Simulation summary

Q: What does RPBE give for silicon at the Σ9 (114)[1-10] symmetric tilt grain boundary in fcc rhodium (one solute atom per 1.23 nm²) (remark: the same calculation in r2SCAN missed its lab check)?
A: The segregation energy from a substitutional site in bulk Rh (negative if bound) (most stable site) is -0.40 eV.